| compound | space group | method | polycrystalline transverse sound velocity [km s⁻¹] | Debye temperature ΘD from the average sound velocity [K] |
|---|---|---|---|---|
| MnAg3Se4 | No. 121 | GGA-PBEsol | 1.027 | 121.1 |
| Pd2Bi2TeSe | No. 4 | PET-MAD-S 1.6 (machine-learned potential) | 1.692 | 195.3 |
| Y16Sc3Al5O36 | No. 1 | r²SCAN | 3.701 | 510.4 |
| CaMg3Nb2N6 | No. 1 | r²SCAN | 3.969 | 560.8 |
| Mg2Zn4Se4STe | Cm | MACE-MPA-0 (machine-learned potential) | 2.192 | 248.8 |
| In3P2Sb | No. 25 | PET-OMat-S (machine-learned potential) | 2.285 | 244.9 |
| Ni8CuAu | No. 12 | PET-OMat-S (machine-learned potential) | 2.603 | 383.8 |
| Co2CuAgAl4 | No. 21 | r²SCAN | 3.573 | 504.9 |
| Zn2Cd2SSeTe2 | No. 38 | Stillinger-Weber (force field) | 2.218 | 245.4 |
| TaNbIrAl3 | No. 186 | PET-OMat-S (machine-learned potential) | 3.131 | 414.5 |
| Co2PdSe4 | C2/m | r²SCAN | 2.225 | 284.8 |
| PdNi5Te3Se5 | No. 8 | MACE-MPA-0 (machine-learned potential) | 1.861 | 230.4 |